DFT results

compound  space group  method  mixing energy relative to Na and W in the Pm-3n structure [meV per atom]
cubic Na7W  Pm-3  PET-OMAD-S (machine-learned potential)  870.4